Computed values

bare Ru(0001), reaction Co(CO)3(NO) → Co(CO)2(NO)* + CO* at a full inhibitor layer of (dimethylamino)trimethylsilane (bound by SiMe3(NMe2) → SiC5H14N* + ½ H2; 1.9 per nm²), 1.57 nm² cell by r2SCAN+rVV10 (remark: the inhibitors move aside, over an unknown barrier) -> net Bader charge of the reacting Ru atom at the TS 0.23 e, net Bader charge of the reacting Co atom at the TS 0.64 e, net Bader charge of the reacting C atom at the TS 0.47 e